1. zincblende Si$_{0.5}$Ge$_{0.5}$: DFT-PBEsol volume 21.3 Å³/atom
2. ordered InAs$_{0.8}$Sb$_{0.2}$ (space group #119), ε_[001] = +1.6%, uniaxial: PET-OMAD-S+D3(BJ) (machine-learned potential) volume 28.6 Å³/atom